Simulation summary

Compound & Space group & Method & Remark & net magnetization [μB/atom] \\
\hline
Li₃PS₄ (lithium thiophosphate) & I-42m & HSE06+D3 & - & 0.00 \\
N2 O11 Sr2 Ti6 & C2/m & r2SCAN & - & 0.00 \\
Ag1 O1 Pr1 Se1 & P4/nmm & HSE06 & 4f moments left out & 0.00 \\
Ag3 Te3 Y1 & R-3 & r2SCAN & - & 0.00 \\
La2 Li1 O6 Ru1 & P2₁/c & PBEsol & - & 0.00 \\
Sb8Se3 & R-3m & r2SCAN+D4 & - & 0.00 \\
Be1 Te2 Zn1 & I-42d & r2SCAN & - & 0.00 \\
Na₂CrO₄ (sodium chromate) & Cmcm & r2SCAN+U & - & 0.00 \\